First-principles data

Crystal & Space group & Case & Functional & Result & expt. \\
\hline
SrZnC$_{2}$O$_{6}$ & No. 148 & - & MACE-MPA-0 (machine-learned potential) & shear modulus (VRH average) 28.56 GPa; polycrystalline Young's modulus (Hill) 76.86 GPa; elastic stiffness c11 155.4 GPa; elastic stiffness c12 75.86 GPa; elastic stiffness c13 54.83 GPa; elastic stiffness c33 95.91 GPa & - \\
alpha-AgGaO$_{2}$ & No. 166 & - & DFT (r2SCAN) & shear modulus (VRH average) 48.56 GPa; polycrystalline Young's modulus (Hill) 132.3 GPa; elastic stiffness c11 259.1 GPa; elastic stiffness c12 94.67 GPa; elastic stiffness c13 79.76 GPa & - \\
Ti$_{3}$NbC$_{2}$N$_{2}$ & No. 166 & - & PET-OMAD-S (machine-learned potential) & shear modulus (VRH average) 165.8 GPa; polycrystalline Young's modulus (Hill) 409.4 GPa; elastic stiffness c11 465.8 GPa; elastic stiffness c12 138.6 GPa; elastic stiffness c13 165.0 GPa; elastic stiffness c33 447.6 GPa & - \\
Ti$_{6}$CSe$_{2}$ & No. 12 & - & SevenNet-l3i5 (machine-learned potential) & shear modulus (VRH average) 51.58 GPa; polycrystalline Young's modulus (Hill) 137.9 GPa; ν$_{VRH}$ 0.337; speed of sound (longitudinal, polycrystalline) 6.187 km/s; S-wave velocity of the polycrystalline material 3.066 km/s; elastic Debye temperature θ$_{D}$ 412.0 K & - \\
TaMnNi6 & P4/mmm & - & DFT-PBEsol & shear modulus (VRH average) 108.5 GPa; polycrystalline Young's modulus (Hill) 280.2 GPa; elastic stiffness c11 392.3 GPa; elastic stiffness c12 105.3 GPa; elastic stiffness c13 176.0 GPa; elastic stiffness c33 322.4 GPa & - \\
Sn$_{6}$SSe$_{2}$Te$_{3}$ & No. 12 & - & PET-MAD-S 1.6 (machine-learned potential) & shear modulus (VRH average) 22.86 GPa; polycrystalline Young's modulus (Hill) 58.32 GPa; ν$_{VRH}$ 0.276; speed of sound (longitudinal, polycrystalline) 3.493 km/s; S-wave velocity of the polycrystalline material 1.944 km/s; elastic Debye temperature θ$_{D}$ 208.8 K & - \\
LiNbO$_{3}$ & No. 160 & - & DFT-PBEsol & shear modulus (VRH average) 32.68 GPa; polycrystalline Young's modulus (Hill) 90.98 GPa; elastic stiffness c11 238.2 GPa; elastic stiffness c12 126.6 GPa; elastic stiffness c13 87.31 GPa & LiNbO3 (R3c): Young's modulus 170 GPa; LiNbO3 (trigonal, R3c): shear modulus 66.86 GPa (single crystal, 298 K, Hill average of single-crystal constants, adiabatic, ultrasonic pulse) \\
Rh$_{3}$Co$_{4}$Ti & No. 25 & - & SevenNet-0 (machine-learned potential) & shear modulus (VRH average) 33.61 GPa; polycrystalline Young's modulus (Hill) 94.77 GPa; ν$_{VRH}$ 0.410; speed of sound (longitudinal, polycrystalline) 4.763 km/s; S-wave velocity of the polycrystalline material 1.861 km/s; elastic Debye temperature θ$_{D}$ 269.4 K & - \\
Hg$_{3}$STe$_{2}$ & No. 44 & - & PET-OMat-S (machine-learned potential) & shear modulus (VRH average) 13.42 GPa; polycrystalline Young's modulus (Hill) 35.87 GPa; ν$_{VRH}$ 0.336; speed of sound (longitudinal, polycrystalline) 2.716 km/s; S-wave velocity of the polycrystalline material 1.349 km/s; elastic Debye temperature θ$_{D}$ 140.0 K & - \\
Ag$_{2}$CuGeSe$_{4}$ & No. 82 & - & SevenNet-l3i5 (machine-learned potential) & shear modulus (VRH average) 11.12 GPa; polycrystalline Young's modulus (Hill) 31.08 GPa; elastic stiffness c11 61.00 GPa; elastic stiffness c12 50.04 GPa; elastic stiffness c13 44.95 GPa; elastic stiffness c33 54.82 GPa & - \\
Cu$_{7}$In & No. 225 & - & PET-OMat-S (machine-learned potential) & shear modulus (VRH average) 40.24 GPa; polycrystalline Young's modulus (Hill) 108.7 GPa; elastic stiffness c11 149.5 GPa; elastic stiffness c12 107.7 GPa; elastic stiffness c44 62.24 GPa; ν$_{VRH}$ 0.351 & - \\
CoTeBr & P21/m & on the lattice of CoTeI & rev-vdW-DF2 & shear modulus (VRH average) 13.40 GPa; polycrystalline Young's modulus (Hill) 31.30 GPa; ν$_{VRH}$ 0.168 & - \\